Simulation summary

formula, symmetry, method, 5d-projected electron count per Pt site in the occupied bands, barycentre of the filled part of the Pt 5d band referenced to the valence band edge E_v [eV], 3d-projected electron count per Ti site in the occupied bands, barycentre of the filled part of the Ti 3d band referenced to the valence band edge E_v [eV], 3p-projected electron count per S site in the occupied bands, barycentre of the filled part of the S 3p band referenced to the valence band edge E_v [eV]
PtTiS4, "P2/m, no. 10", r2SCAN+rVV10, 8.2, -4.26, 2.5, -3.16, 4.5, -3.04